Simulation summary

HfZrTi2Si8 [Cm], W substituting for Ti, 1 in 4 by PET-OMat-S (machine-learned potential) -> substitution energy 1.8 eV
tetragonal Ni<sub>2</sub>ZnGa(1 1 0) surface [P4/mmm, tetragonal], t<sub>film</sub> = 6.1 Å by r²SCAN -> work function 4.9 eV
AlN [Fm-3m], (110) surface, 12.9 Å film by PBE+D4 -> ionization potential 4.7 eV [observed: AlN (P63mc): ionisation energy = 9.5 eV (air-exposed epitaxial film, unchanged after sputter and anneal, synchrotron ARUPS)]
orthorhombic TiSi [Cmmm, orthorhombic], neutral hydrogen interstitial defect (H<sub>i</sub>), supercell size: 32 atoms, chemical potential limit: Si-rich by PBEsol -> defect formation energy 0.6 eV
tetragonal ordered Sn<sub>0.5</sub>Si<sub>0.5</sub>O<sub>2</sub>(1 0 0) surface [P-42<sub>1</sub>m, tetragonal], t<sub>film</sub> = 9.1 Å by RPBE -> electron affinity 5.3 eV
orthorhombic NbSn<sub>2</sub> [Fddd, orthorhombic], antimony replacing tin (Sb<sub>Sn</sub>) (site 2 of 2), 12.5% Sb-doped by LDA -> density of states within about 0.4 eV of the Fermi level 0.495 states/eV per atom
BaSeS [Cc] by SevenNet-0+D3(BJ) (machine-learned potential) (remark: without LO-TO splitting) -> top optical phonon 300 cm⁻¹
rhombohedral HfTiC(11-20) surface [R3m, rhombohedral], t<sub>film</sub> = 7.9 Å by LDA -> work function 2.9 eV
Zr3GeSi2N8 [Pm] by HSE06@PBE -> calculated band gap 2.9 eV
trigonal Pd<sub>2</sub>In<sub>3</sub>(0001) surface [P-3m1, trigonal], t<sub>film</sub> = 16.9 Å by LDA (remark: doubtful: it includes the strain energy of another functional's geometry) -> surface energy 1.2 J/m²
RuPtO4 [Cmmm], (100) surface, 12.9 Å film by MACE-MPA-0 (machine-learned potential) -> surface energy 1.0 J/m²
monoclinic Cd<sub>2</sub>ZnO<sub>3</sub> [C2/m, monoclinic] by MACE-MPA-0 (machine-learned potential) -> volume 12 Å³ per atom
rhombohedral ordered AlP<sub>0.5</sub>As<sub>0.5</sub> [R3m, rhombohedral], germanium replacing arsenic (Ge<sub>As</sub>), substitution level 1/7 by PBEsol -> substitution energy 1.9 eV
rhombohedral PdNi(11-20) surface [R-3m, rhombohedral], t<sub>film</sub> = 5.4 Å by PBEsol (remark: doubtful: it includes the strain energy of another functional's geometry) -> surface energy 2.3 J/m²
Ga4AlSb5 [Cm], neutral Al-on-Ga antisite (site 4 of 4), 30-atom cell, from the pure elements by MACE-MPA-0 (machine-learned potential) -> defect formation energy 0.0 eV
4H-Ge [P63/mmc], (0001) surface, 13.4 Å film, hydrogen-capped by LAK -> ionization potential 4.5 eV